DFT results

When Ca4N2HBr [R-3m] is calculated with DFT-r2SCAN, the polycrystalline shear modulus in the Voigt-Reuss-Hill approximation is 40.45 GPa, the Young's modulus (Voigt–Reuss–Hill average) is 98.28 GPa, the C11 is 135.9 GPa, the C12 is 36.59 GPa and the C13 is 24.13 GPa.

We ran DFT-r2SCAN on Hf4Sn5Zn2 [P2/m, monoclinic] and found that its mean distance between the Sn site and its first-shell neighbors is 3.123 Å.

We ran rVV10 on C4H5N3O2 [P1] (at 4 GPa) and found that its harmonic mean of the directional hole effective masses is 1.238 m₀.

We ran PET-MAD-S 1.6 (machine-learned potential) on Hg3PbTe4 [Pm, monoclinic] (remark: doubtful: a label or description may not fit the structure that was computed) and found that its configurational energy (Amm2 ordering taken as zero) is -0.023 meV atom⁻¹.

We ran DFT-r2SCAN on CoLu [Pm-3m, cubic] and found that its density is 11.10 g/cc, its average nearest-neighbor distance is 2.833 Å, its lattice constant a is 3.271 Å and its shortest interatomic distance involving Co is 2.833 Å.

We ran DFT (LDA) on Ni2Pd2Sn3 [Amm2, orthorhombic] and found that its volume per atom is 17.0 Å³ per atom.

When Al3Ca2Ga5 [Pm, monoclinic] is calculated with PET-OMAD-S (machine-learned potential), the lowest zone-centre optic mode frequency (negative when imaginary) is 29.23 cm⁻¹.

We ran PET-MAD-S 1.6 (machine-learned potential) on TaW2Ru [Fm-3m] and found that its polycrystalline shear modulus in the Voigt-Reuss-Hill approximation is 95.73 GPa, its Young's modulus (Voigt–Reuss–Hill average) is 254.1 GPa, its C11 is 382.6 GPa, its C12 is 175.8 GPa, its C44 is 90.91 GPa and its Poisson's ratio (Hill) is 0.327.

When Ni7Rh2 [Fmmm, orthorhombic] is calculated with DFT-HSE06 (remark: doubtful: the cell isn't fully relaxed), the net magnetization is 0.96 Bohr magnetons per atom.

When Cu4In3Sb [Cmmm, orthorhombic] is calculated with DFT-r2SCAN, the formation enthalpy is 0.21 eV per atom.

When AsGa2In2P3 [Cmm2, orthorhombic] (P1 site ordering) is calculated with DFT-HSE06, the calculated band gap is 1.48 eV.

We ran DFT-r2SCAN on Cu2Mg3P4Zn2 [P-3m1, trigonal] and found that its lattice constant a is 3.910 Å, its c is 13.48 Å, its density is 4.231 g/cc, its average nearest-neighbor distance is 2.452 Å, its shortest Zn nearest-neighbour distance is 2.392 Å and its longest Zn bond length in the first coordination shell is 2.854 Å.